Calculated properties

Q: What does WC give for potassium lithium zinc sulfide (KLiZnS2) (space group I-4m2, no. 119)?
A: The formation energy is -1.16 eV per atom.